[HSE06 on r²SCAN geometries] a-InGaZnO4 model prepared by cooling at 3 K/ps, O atom (bonded to 4 In at 2.09 to 2.39 Å), defect-free, quenched sample 3 (remark: such values missed their lab check; a learned potential made the glass): C_Q(¹⁷O) = 2.60 MHz